r2SCAN+rVV10 with HSE06 band edges gives the zinc carbonate (101̄4) (R3̄c)/gallium borate (101̄4) (R3̄c) interface a valence offset (film less substrate) of 0.309 eV and a conduction offset (film less substrate) of -0.160 eV.